Calculated properties

compound, symmetry, method, volume per atom [Å^3/atom]
tetragonal TiPdSi2, P4/mmm, MACE-MPA-0 (machine-learned potential), 14.0